DFT results

[r2SCAN] substitutional Mn at the Al site of the Σ5 (210)[001] symmetric tilt grain boundary in CsCl-type RuAl, replacing Al at the most compressed boundary site, coverage of one solute atom per 1.19 nm² (remark: not checked against measurements): ΔE_seg from a substitutional site in bulk RuAl (negative = attractive) = 0.61 eV